Calculated properties

r²SCAN gives IrNi$_2$W (Pmmn) a mean interband ε2 from 800 to 2500 nm of 45.